Calculated properties

gas-phase dissociation NbEtF4⁺ → NbF4 + C2H5⁺ by ωB97M-V//ωB97X-D3(BJ) (remark: not checked against measurements) → 0 K dissociation energy 0.82 eV
bare Mo(110), reaction aniline → C6H6N* + H* (by C-H scission), 1.12 nm² cell by rev-vdW-DF2//r2SCAN+rVV10 (remark: r2SCAN+rVV10 missed its lab check on barriers) → E_TS − E_IS, with the adsorbed state as initial state (IS) 0.87 eV, ΔE‡ relative to the separated reactants -2.29 eV
H in place of N at the 180° domain wall on (11-20) in wurtzite AlN, the armchair inversion boundary, charge +2, one defect per 107 Å² of wall, wall moving held flat by r2SCAN on r2SCAN+rVV10 geometries (remark: not checked against measurements) → energy barrier for moving the defect-free domain wall over the same wall area 2.048 eV
a shorted capacitor of wurtzite Al0.67Sc0.33N (0001) between Al(111) electrodes, 8 cation planes thick, ordered alloy with zigzag chains of the rarer cation, fcc Al strained to fit the film, abrupt single-domain model, with 1/3 N removed and 1/3 O added for each outermost cation at its top interface by PBEsol on r2SCAN+rVV10 geometries (remark: not checked against measurements; an electrode reconstructed; a band edge may be pinned at the Fermi level; such voltages were far off in lab checks, mostly with the wrong sign) → built-in voltage (Φ_Bn,top − Φ_Bn,bottom)/q at D = 0 -0.34 V
reaction O2* → 2 O* on Ru(0001) precovered with 2.0 tmm per nm², 1.02 nm² cell, tmm: trimethylenemethane by harmonic transition-state theory on rev-vdW-DF2 (remark: this method missed its lab check on clean surfaces' barriers; any barrier to entering the layer is left out; no saddle, as the path falls straight to the products) → log10 of the probability of reaction per impinging gas molecule at 300 °C, provided the layer does not block it 0.0
a-SiO₂ (4.1 Si-CH₃/nm²), C atom (in a molecule with no bond to the surface; bonded to N and 2 C; C-N 1.38 Å, C-C 1.40 to 1.41 Å) of intact adsorbed benzotriazole, surface coverage 0.69 nm⁻² by HSE06 ΔSCF on r2SCAN+rVV10 geometries (remark: its lab check passed, but had no case like this; one small patch, and a learned potential made the glass) → C 1s core-electron binding energy (CEBE) from the adsorbate-free substrate's vacuum level on a scale anchored to one measured line 290.02 eV
transition state 1 in the aqueous-phase Si–O scission of the SiO₂ model cluster SiF₃-OSiF₃ by HF, 3 further explicit waters, etchant at 1 mol/L, associative path; at this point: Si-F forms and 2 H transfers by B3LYP-D4/C-PCM → length of the Si–O bond to the leaving group 1.607 angstrom, imaginary frequency magnitude 164 cm-1, incipient Si–F bond length 2.391 angstrom, forming bond–leaving group bond angle 78 degrees
near-interface Al_Ga with added H in a-SiO₂/a-InGaZnO₄ (model 2), in the amorphous InGaZnO₄, 6.4 Å away from interface 1 by HSE06 hybrid DFT (remark: one site in one model; not checked against measurements) → passivation reaction energy at the midgap Fermi level of amorphous InGaZnO₄, chemical potential set by H₂ molecules (negative if exothermic) -2.27 eV
V_O in TiN(001)/m-HfO₂(010)/TiN(001) with 3.7 additional O/nm², at interface 1, 2.0 Å away from the last atomic plane of the electrode, bonded to 2×Hf and 1×Ti, 9.4×10¹³ cm⁻² by DFT (PBEsol) (remark: one site in one model; only metastable here; includes a wider rearrangement of the stack; only its sign was checked against measurements) → ΔSBH for electrons (positive = increase in effective work function) -0.29 eV
gaseous AlH(SH)⁺, singlet, cation of: hydrido(sulfanyl)aluminium by ωB97X-D3(BJ) → zero-point vibrational energy 0.423 eV
clean Si(001)-2x1, one Sb in the nearest non-bonded like site of the top layer, reaction AsH3(g) → AsH2* + H* (dissociative adsorption) at the two atoms of one dimer (bare Si and bare Si), 2.36 nm² surface cell by rev-vdW-DF2//r2SCAN+rVV10 (remark: not checked against measurements) → binding energy before reaction (negative if bound) -0.79 eV, reaction energy from separated reactants to product -2.33 eV
4H-carborundum, vacancy-F pair (VSi–FC), 4H phase, +1 charge state, spin-1 state, on the Si h site and the C k site, near-Cs symmetry by r2SCAN on HSE06 geometries → N↑ − N↓ summed over all C atoms 1.91 electrons, N↑ − N↓ summed over all F atoms 0.00 electrons, N↑ − N↓ summed over all Si atoms 0.09 electrons
bare silicon (001) wafer surface, 2×1 reconstructed, reaction C2H4(g) → C2H4* (addition to dangling bonds; one C atom bonds to each site) at the two atoms of one dimer (bare Ge and bare Ge), 2.36 nm² surface cell by transition-state theory on r2SCAN+rVV10 (remark: this method missed its lab check on barriers) → log₁₀ of the rate of crossing the barrier from the gas, per free site, in s⁻¹, at p = 1 Torr and T = 600 °C 4.3, log₁₀ of the rate of crossing the barrier from the gas, per free site, in s⁻¹, at p = 1 Torr and T = 800 °C 3.9, log₁₀ of the rate of crossing the barrier from the gas, per free site, in s⁻¹, at p = 1 Torr and T = 1000 °C 3.6, log10 of the rate coefficient in s⁻¹ for crossing the barrier out of the adsorbed state at 400 °C 10.1, log10 of the rate coefficient in s⁻¹ for crossing the barrier out of the adsorbed state at 600 °C 10.6, log10 of the rate coefficient in s⁻¹ for crossing the barrier out of the adsorbed state at 800 °C 10.9
amorphous In-Ga mixed oxide with a molar In-to-Ga ratio of 1:1, O atom (bonded to 2 In and 1 Ga; 3.68 Å from the defect) at an O vacancy holding two H (charge 0; as two H on metals; the missing O was bonded to 2 In and 1 Ga; nearest metals Ga at 1.9 Å, In at 2.1 Å, In at 2.2 Å, Ga at 3.6 Å and In at 3.7 Å) by LAK on r2SCAN geometries (remark: such values missed their lab check; a learned potential made the glass) → ¹⁷O C_Q 6.03 MHz
gas-phase dissociative ionization e⁻ + GeMe(OH) → GeMe⁺ + OH + 2 e⁻ by ωB97M-V//ωB97X-D3(BJ) (remark: not checked against measurements) → thermochemical threshold E_th(0 K) 11.27 eV
an N dangling bond (backed by three Ga) with added H near the interface of Al2O3 on Al0.25Ga0.75N(0001), 1.2 Å into the Al0.25Ga0.75N from interface 2, the N face, (000-1), of Al0.25Ga0.75N against Al2O3 by r2SCAN meta-GGA (remark: one site in one model; a lower structure may be missing; not checked against measurements) → ΔE(passivation) with H₂ molecules as the source or sink of atoms, for ε_F at midgap in Al₀.₂₅Ga₀.₇₅N (negative values exothermic) -1.98 eV
c-elemental silicon, substitutional Se (SeSi), lowest-energy configuration for each charge state by DD-r2SCAN → elastic dipole P at charge +2, Fermi level at the valence band maximum, with P_ij = P δ_ij (positive for expansion of the host) 3.5 eV
amorphous In-Ga-Zn oxide (In:Ga:Zn = 4:2:3), In atom (bonded to 5 O at 2.12 to 2.16 Å) (the lower in coupling of 2 such), defect-free, quenched sample 6 by r2SCAN meta-GGA (remark: such values missed their lab check, which had only other elements; a learned potential made the glass) → C_Q (e²qQ/h) of ¹¹⁵In -126 MHz, asymmetry parameter η of the electric field gradient tensor 0.21
hydrogen-passivated silicon (110) surface, neutral N atom on Si's site, 1.25 nm² surface cell by r2SCAN+rVV10 → d_avg of the N–host bonds with N in atomic layer 6 1.85 angstrom, mean length of the N atom's bonds to the host (in the top atomic layer, without that site's H) 1.81 Å
gaseous Ru(OAc), name: (acetato)ruthenium by r2SCAN-D4//ωB97X-D3(BJ) (remark: not checked against measurements) → ionisation energy (vertical) 7.71 eV, ionization energy (adiabatic) 7.23 eV, EA_ad 1.13 eV
antipolar orthorhombic (Pbca) Hf₀.₅Zr₀.₅O₂ doped with 3.12 cat.% Co, charge-compensated by oxygen vacancies on 1.56% of the O sites, zero external stress, random alloy modelled by one Zr₁₆Hf₁₅CoO₆₃ SQS by DFT-LDA (remark: not checked against measurements) → energy above the polar orthorhombic phase (Pca2_1) -12.9 meV per formula unit
short-circuited metal-ferroelectric-metal capacitor with (001)-oriented Pca21 Hf₀.₅Zr₀.₅O₂ and CoAl(110) electrodes, 8 cation planes thick, ordered alloy, CsCl-type CoAl strained to fit the film, abrupt single-domain model, polarization counted from cubic fluorite, at the interface that the polarization points away from by r2SCAN+rVV10 (remark: not checked against measurements; the electrode is strained by up to 6.9%) → height of the first electrode layer above the film's outermost cations 2.83 angstrom, corrugation of the electrode plane nearest the film 0.84 angstrom, QTAIM charge per unit area on the closer half of the electrode 4.83 e/nm², average net charge on the film's outermost oxygen atoms from Bader analysis -1.46 e, furthest extent of the film's oxygen beyond its last cation layer towards the electrode 1.43 angstrom
a free-standing (11-20) film of 10 cation layers cut from α (corundum, R-3c) Al2O3, indexed on a 4.8 × 4.8 × 13.0 Å cell, bare by r2SCAN+rVV10 (remark: not checked against measurements; the k-mesh can miss a band edge) → two-surface average ionization energy (IE) 7.27 eV, EA (average of both surfaces) 3.21 eV, theoretical band gap (counting any surface states) 4.06 eV
gaseous SnF(dmamp), name: (1-dimethylamino-2-methyl-2-propoxo)fluorotin by ωB97M-V without VV10//ωB97X-D3(BJ) → dipole moment μ 4.54 D